When an isolated slab with 6 metal-atom layers built from bulk P42/nmc ZrO2 in the (001) orientation (orientation given for a 3.6 × 3.6 × 5.2 Å bulk cell, uncapped film at its equilibrium in-plane lattice constants, areas referred to the as-cut film) is calculated with LDA on r2SCAN+rVV10 geometries (remark: not checked against measurements; the film left that phase as it relaxed, and what it became depends on the search), the excess energy per surface area (mean of both faces, relative to the crystal) is 1.230 J/m², the energy relative to the bulk monoclinic (P21/c) phase is 385.5 meV per cation and the magnitude of the difference between its faces' vacuum levels is 0.00 eV.